Simulation summary

At the r²SCAN level, Hf4FeGa in P4/mcc shows a unit-cell parameter a of 6.418 angstrom and a unit-cell parameter c of 5.567 angstrom.
At the DFT-LDA level, Se substituting for Zn in ZnMoO4 in P2/c (1 in 4) (remark: doubtful: differences from other cells or methods may come from unequal k-meshes, smearings or other settings) shows a largest on-site spin moment of 0.805 Bohr magnetons.
According to r²SCAN, WMo2Ge6 (001) in Fmmm (14.0 Å slab) has a mean NN distance of 2.613 angstrom, a slab thickness d between the centres of the outermost atoms of 11.86 angstrom and a shortest nearest-neighbor distance of 2.555 angstrom.
According to DFT-LDA, Ti5In (010) in Amm2 (5.9 Å slab) (remark: doubtful: the cells may differ in a second way, such as a distortion that only some of them made, so their differences needn't come from the stated change) has a mean density of states in a window of roughly ±0.2 eV centred on E_F of 1.625 states/eV per atom.
According to r2SCAN+D3(BJ)-ATM, a neutral vacancy on the Zn sublattice (site 3 of 3) in CaZn11 in I41/amd (Ca-rich limit, 24-atom supercell) has a defect formation energy of 0.7 eV.
According to GGA-PBEsol, Ru substituting for Co in CsCl-type CoFe (1 of 16 replaced) (remark: doubtful) has a total spin moment per cell of 71.47 Bohr magnetons.
At the GGA-PBEsol level, P substituting for S in alpha-NiS (biaxial ε_∥ = -1.5% on (0001), 5.56% P) shows a unit-cell parameter a of 3.355 angstrom, a unit-cell parameter c of 5.146 angstrom, an avg. dopant–NN distance (6 neighbors) of 2.255 angstrom and a change in average atomic volume of -0.157 %.
At the GGA-PBEsol level, Al5GaSi6P6 in Cm shows an average electronic part of the relative permittivity of 10.56 and a mean long-wavelength refractive index of 3.249.